{"compound": "Zr3W2C4", "space_group": "P-3m1", "method": "r²SCAN", "crystallographic density D_x [g/cm3]": 9.96, "E_hull (compound itself excluded from the hull) [meV/atom]": 75, "cohesive energy [eV per atom]": 7.68, "density of states at the Fermi energy [per eV per atom]": 0.30}
{"compound": "MoBSe3", "space_group": "P-3m1", "method": "rev-vdW-DF2", "crystallographic density D_x [g/cm3]": 6.08, "E_hull (compound itself excluded from the hull) [meV/atom]": 5}
{"compound": "KHf7TaC2N8", "space_group": "Pm", "system": "no spin", "method": "r²SCAN", "crystallographic density D_x [g/cm3]": 10.17, "cohesive energy [eV per atom]": 7.21, "density of states at the Fermi energy [per eV per atom]": 0.114}
{"compound": "NiTi11O24", "space_group": "Cmmm", "method": "r²SCAN+U", "crystallographic density D_x [g/cm3]": 4.34, "E_hull (compound itself excluded from the hull) [meV/atom]": 42}
{"compound": "ordered Mg0.875Cd0.0625Zn0.0625O", "space_group": "P4/mmm", "method": "r²SCAN", "crystallographic density D_x [g/cm3]": 4.17, "E_hull (compound itself excluded from the hull) [meV/atom]": 37, "cohesive energy [eV per atom]": 4.99}
{"compound": "Ac5OsS4", "space_group": "C2/m", "method": "r²SCAN", "crystallographic density D_x [g/cm3]": 8.20, "cohesive energy [eV per atom]": 5.56, "density of states at the Fermi energy [per eV per atom]": 0.55}
{"compound": "ThZnAsN", "space_group": "P63mc", "method": "r²SCAN", "crystallographic density D_x [g/cm3]": 8.30, "E_hull (compound itself excluded from the hull) [meV/atom]": 19, "cohesive energy [eV per atom]": 5.07}
{"compound": "Rb2C14Te3", "space_group": "P1", "method": "r²SCAN+rVV10", "crystallographic density D_x [g/cm3]": 3.15, "E_hull (compound itself excluded from the hull) [meV/atom]": 66, "cohesive energy [eV per atom]": 6.33, "density of states at the Fermi energy [per eV per atom]": 0.10}
{"compound": "orthorhombic-I ZrO2", "space_group": "Pbca", "method": "r²SCAN", "crystallographic density D_x [g/cm3]": 5.77, "E_hull (compound itself excluded from the hull) [meV/atom]": 9, "cohesive energy [eV per atom]": 7.51, "lab value": "ZrO2 (phase not stated): density 6.1 g/cm³ (structural zirconia ceramic), cohesive energy 7.573 eV per atom (heats of formation)"}
{"compound": "Cs3VMo2(SO4)6", "space_group": "C2/m", "method": "r²SCAN+U", "crystallographic density D_x [g/cm3]": 3.52, "E_hull (compound itself excluded from the hull) [meV/atom]": 2}
{"compound": "K7Ga9S16", "space_group": "P1", "method": "r²SCAN+rVV10", "crystallographic density D_x [g/cm3]": 3.01, "E_hull (compound itself excluded from the hull) [meV/atom]": 28, "cohesive energy [eV per atom]": 3.76}
{"compound": "ordered Os2Ge0.5Si2.5", "space_group": "P21212", "method": "r²SCAN", "crystallographic density D_x [g/cm3]": 11.35, "E_hull (compound itself excluded from the hull) [meV/atom]": 19, "cohesive energy [eV per atom]": 6.30}